DFT results

Ti₄Fe₃Pd (P4/mmm) was studied in r2SCAN, where its R at λ = 450 nm equals 46 %, its R at λ = 550 nm equals 49 %, its R at λ = 633 nm equals 55 % and its R at λ = 650 nm equals 57 %.
Within r2SCAN, CrMnAl2 (P4mm) is found to have a minimum Cr–Mn interatomic distance of 2.57 Å, a minimum Cr–Al interatomic distance of 2.60 Å and a minimum Mn–Al interatomic distance of 2.60 Å.
Within r²SCAN shifted to the HSE06 gap with spin–orbit coupling, FrNbF₆ (P4₂/mcm) is found to have a direct optical absorption onset E_onset at 1 μm⁻¹ of 7.38 eV, a computed energy difference ΔE (absorption onset minus band gap) of 0.03 eV, a direct optical absorption onset E_onset at 10 μm⁻¹ of 7.49 eV, a direct contribution to the absorption coefficient at 589 nm of 0.00 per μm and a η_max of an ideal 0.5 μm thick solar cell (direct transitions only) of 0.0 %.
K₂ZnGe₂O₆ (C222₁) was studied in r2SCAN, where its electron effective mass for density of states calculations equals 0.42 m₀, its effective conduction band density of states (300 K) equals 6.9e+18 per cm³, its energy offset of the second conduction band from the first equals 1.36 eV, its effective mass of holes equals 4.4 m₀, its DOS effective mass m*_DOS (holes) equals 4.1 m₀ and its hole effective density of states (Nv) at 300 K equals 2e+20 per cm³.
PbGaIBr₄ (C2/m) was studied in r²SCAN+rVV10, where its electric field gradient Vzz at Pb equals 29.8 ×10²¹ V/m², its Pb quadrupolar asymmetry parameter ηQ equals 0.60, its electric field gradient Vzz at Ga equals 5.77 ×10²¹ V/m², its Ga quadrupolar asymmetry parameter ηQ equals 0.87, its modulus of the gallium nuclear quadrupole coupling e²Qq/h equals 23.9 MHz and its maximum gallium nuclear quadrupole resonance (NQR) frequency equals 13.4 MHz.
Within r2SCAN, BaMgMo2O8 (P-3m1) is found to have an average electron effective mass of 5.90 m₀.
Within r2SCAN, CoTa₃S₆ (P6₃22) is found to have a Co 3d orbital occupancy per atom of 7.6, a band center ε_3d − EF of occupied Co states of -2.36 eV, a Ta 5d orbital occupancy per atom of 4.0, a S 3p orbital occupancy per atom of 4.5 and a band center ε_3p − EF of occupied S states of -4.13 eV.
La₂Mo₂O₉ (P1) was studied in r2SCAN, where its modulus of rigidity (G) equals 24.0 GPa, its modulus of elasticity in tension equals 64.1 GPa, its Poisson coefficient equals 0.33, its D_calc equals 5.44 g cm⁻³, its B equals 48.9 GPa and its elastic anisotropy index Aᵁ equals 4.0.